First-principles data

Compound	Symmetry	System	Method	Remark	Result
ZnBeSnGeN<sub>4</sub> (010)	#7	-	r2SCAN meta-GGA	-	ionization energy 5.2 eV
CsSc<sub>12</sub>In<sub>11</sub>Ta<sub>4</sub>Se<sub>36</sub>	#2	-	r²SCAN+rVV10	-	calculated energy band gap 0.6 eV
magnesium cadmium arsenide Mg<sub>2</sub>CdAs<sub>2</sub>	#73	V<sub>Mg</sub><sup>0</sup>	r2SCAN meta-GGA	-	vacancy-induced Δμ<sub>tot</sub> 0.23 μ_B
GaAsO4	P21/c	-	r²SCAN+rVV10	-	shear modulus μ 133 GPa; Young's modulus E 334 GPa
iridium silicide Ir<sub>2</sub>Si	#166	(01-15) face	r2SCAN meta-GGA	perhaps lowered by a distortion	surface energy 1.4 J/m2
Ga3AlSbAs3	P3m1	-	HSE06 hybrid DFT	-	calculated lowest direct bandgap 0.60 eV; calculated E<sub>g</sub>^SOC 0.36 eV
CaInPTe (10-10)	#186	-	r²SCAN+rVV10	-	surface energy 0.4 J/m2
HgAl<sub>4</sub> intermetallic	#11	(001) face	r2SCAN meta-GGA	-	surface energy 0.3 J/m2